Computed values

We ran PET-MAD-S 1.6 (machine-learned potential) on Ga$_{4}$N$_{3}$P (Cm, No. 8) and found that its formation energy from the elements is -0.41 eV per atom.

When ordered Sr$_{0.5}$Ca$_{1.5}$Zn (P4mm, No. 99) is calculated with OFR2, the formation energy from the elements is -0.13 eV per atom.

When TaAs2 (P6422) is calculated with RPA@r2SCAN (remark: doubtful: it includes the strain energy of another functional's geometry), the formation energy from the elements is -0.13 eV per atom.

We ran PBEsol on ordered PbS$_{0.5}$Se$_{0.25}$Te$_{0.25}$ (Cm, No. 8) and found that its formation energy from the elements is -0.49 eV per atom.

We ran rVV10 on BaAs$_{2}$Te$_{4}$ (R$\bar{3}$m, No. 166) and found that its formation energy from the elements is -0.39 eV per atom.

We ran SevenNet-0 (machine-learned potential) on TaNi$_{3}$ (P6$_{3}$/mmc, No. 194) and found that its formation energy from the elements is -0.39 eV per atom.

We ran HSE06 on CsRb3Tl2Ag2Te4 (Pm) and found that its formation energy from the elements is -0.73 eV per atom.

We ran PBEsol on BiFeO$_{3}$ (bismuth ferrite) (R$\bar{3}$c, No. 167) (remark: doubtful) and found that its formation energy from the elements is -1.21 eV per atom.

We ran vdW-DF-cx on NbMo$_{4}$Pt$_{2}$Cu (P$\bar{4}$m2, No. 115) (remark: doubtful: it includes the strain energy of another functional's geometry) and found that its formation energy from the elements is -0.12 eV per atom.

When NbW$_{3}$CN$_{3}$ (Amm2, No. 38) is calculated with LDA (remark: doubtful: it includes the strain energy of another functional's geometry), the formation energy from the elements is -0.74 eV per atom.

We ran r²SCAN on MgSiSb$_{2}$ (Cm, No. 8) and found that its formation energy from the elements is -0.07 eV per atom.

When Hf$_{2}$SiC (P6$_{3}$/mmc, No. 194) is calculated with PBEsol, the formation energy from the elements is -0.86 eV per atom.

We ran r2SCAN+rVV10 on MgPSe$_{3}$ (R$\bar{3}$, No. 148) and found that its formation energy from the elements is -0.73 eV per atom.

We ran SevenNet-l3i5 (machine-learned potential) on Mg$_{3}$GaN (Pm$\bar{3}$m, No. 221) and found that its formation energy from the elements is -0.41 eV per atom.

We ran PET-MAD-S 1.6 (machine-learned potential) on BaSnTe2 (R-3m) and found that its formation energy from the elements is -1.15 eV per atom.

We ran rSCAN on ordered Nb$_{0.5}$Ta$_{0.5}$WMo$_{2}$ (P4/mmm, No. 123) (remark: doubtful: it includes the strain energy of another functional's geometry) and found that its formation energy from the elements is -0.11 eV per atom.